Formula & Symmetry & Functional & Result \\
\hline
La2CrO5 & Pnma & HSE06 & largest sphere-integrated Cr moment magnitude 1.59 μ_B \\
C14H12CuN2O8S2 & P-1 & HSE06 & largest sphere-integrated Cu moment magnitude 0.77 μ_B \\